crystal; system; functional; remark; energy of the final state relative to the neutral passivated site alone and an electron at the conduction edge of Si [eV]
near-interface N-Si2 dangling bond in the Si₃N₄/Si(001) system; 1.6 Å into the amorphous Si3N4 from interface 2, total charge -1, reaction: N-H → bare N + H in a nearby bond; HISS; "one path at one site in one model; the bonds that change differ from those named; the products have a lower arrangement; not checked against measurements"; 2.67